Simulation summary

* rhombohedral Na$_2$MnSnBr$_6$ in R3, neutral $\mathrm{Na_{Sn}}$, 40-atom simulation cell: MS1 net spin moment of the cell 19 μB, largest spin moment on one atom 4.473 μB
* Nb$_{3}$Ta$_{2}$Te$_{4}$ in Cm: HSE12s volume 21.4 Å³ per atom
* InLiRb$_{2}$F$_{6}$ in Fm-3m: evGW0@r2SCAN calculated widest gap near the Fermi level 10.13 eV, calculated gap between filled and empty levels 10.13 eV
* Sn3CuO4, sheet: MS-B86bl density of states within about 0.4 eV of the Fermi level 0.113 states/eV per atom
* PtCaAs in P-6m2, neutral missing Ca atom, cell size N$_{atoms}$ = 24: DFT (PBEsol) (remark: doubtful) density of states within about 0.4 eV of the Fermi level 0.447 states/eV per atom
* ZrAgCu$_{2}$LiSe$_{4}$ in P-42m: DFT (LDA) (remark: doubtful: it includes the strain energy of another functional's geometry) energy of mixing from LiAg3ZrSe4 and LiCu3ZrSe4 in the P-43m structure -13.83 meV/atom
* Pb$_{2}$KCsBr$_{6}$ in Amm2: PET-MAD-S 1.6 (machine-learned potential) shear modulus (Hill average) 7.62 GPa, Young's modulus (Hill average) 20.13 GPa, highest zone-centre vibration of the computed cell 147.0 cm⁻¹, energy of mixing from CsPbBr3 and KPbBr3 in the Cmcm structure 1.821 meV/atom, Poisson's ratio (Hill average) 0.320, longitudinal speed of sound in a polycrystal 2.451 km/s
* TaNbW4 in P-3m1: hybrid DFT (HSE06) (remark: doubtful: it includes the strain energy of another functional's geometry) formation energy -0.07 eV per atom
* Te (111) surface in Pm-3m, film 9.1 angstroms in thickness: WC (remark: doubtful) density of states within about 0.2 eV of the Fermi level 0.746 states/eV per atom
* Sb$_{4}$Te$_{2}$Se in C2/m, neutral missing Sb atom (site 4 of 4), 42 atoms per supercell, pure elements as reference: HSE06+D3(BJ) (remark: doubtful: it includes the strain energy of another functional's geometry) formation energy 2.21 eV
* HfMgO$_{3}$ in R-3: HSEsol calculated smallest direct gap 6.660 eV
* Ti2Al, (010) film, about 9 Å thick: DFT (PBEsol) density of states within about 0.2 eV of the Fermi level 1.256 states/eV per atom
* TiCoNiCu in P4mm, (110) surface, 8.4 Å film: EAM (force field) surface energy 1.63 J/m²
* ordered Ge$_{2.5}$Si$_{2.5}$C in P3m1, neutral missing Si atom (next to 4 Si), cell size N$_{atoms}$ = 36: MS-B86bl calculated gap between filled and empty levels 0.000 eV
* Sr2PdZn in R3m, (11-20) surface, 6.6 Å film: DFT (r2SCAN) mean distance to the nearest neighbour 2.822 Å, distance between the film's outermost nuclei 4.418 Å, shortest distance between two atoms 2.450 Å
* NiAs-type MgTe in P63/mmc, (11-20) surface, 10.5 Å film: DFT (LDA) ionization energy 5.55 eV
* gray As, nanosheet, 1 monolayer: rVV10 ionization energy 5.47 eV
* Ta4TiC5 in R-3m, Hf substituting for Ta (site 2 of 2), 1 in 16: DFT (PBEsol) density of states within about 0.4 eV of the Fermi level 0.302 states/eV per atom
* Ta2Fe3Co in P63/mmc, (10-10) surface, 12.2 Å film: hybrid DFT (HSE06) density of states within about 0.2 eV of the Fermi level 0.487 states/eV per atom, spin polarisation near the Fermi level 18.86 %, largest spin moment on one atom 3.343 μB
* PdSc (010) surface in Cmcm, film 9.8 angstroms in thickness: hybrid DFT (HSE06) density of states within about 0.2 eV of the Fermi level 0.537 states/eV per atom
* CoRh$_{2}$W (010) surface in Ama2, film 9.2 angstroms in thickness: DFT (PBEsol) density of states within about 0.2 eV of the Fermi level 1.113 states/eV per atom, spin polarisation near the Fermi level 6.84 %
* HgGaSbTe in R3m, (11-20) surface, 8.9 Å film: r2SCAN+D3(BJ) electron affinity 4.04 eV
* Al$_{2}$Lu$_{6}$N in Fm-3m: PET-OMAD-S (machine-learned potential) Poisson's ratio (Hill average) 0.278, longitudinal speed of sound in a polycrystal 3.586 km/s, transverse speed of sound in a polycrystal 1.990 km/s, elastic Debye temperature 236.5 K
* Ga$_{2}$Ir$_{2}$LaSr (11-20) surface in P-3m1, film 6.4 angstroms in thickness: HSEsol density of states within about 0.2 eV of the Fermi level 0.489 states/eV per atom